DFT results

Crystal & Case & Theory & Remark & Ground-state q_Bader(Co) [e] & Final-state partial charge on Co from Bader analysis, including the charge of the core hole [e] & Local spin magnetic moment on Co in the ground state [μB] & Co atomic spin moment (core-hole state) [μB] \\
\hline
pristine Co(0001) & surface Co atom (bonded to 9 Co, and to 2 C and Ru of the adsorbate; 0.3 Å above the adsorbate-free surface's top heavy atom) beside intact adsorbed RuCp2, at a coverage of 1.19/nm² & r2SCAN on r2SCAN+rVV10 geometries & partly dissociated, with a bond stretched by over 18%; at best metastable, as a reacted form is lower & 0.17 & 0.04 & 1.84 & 0.43 \\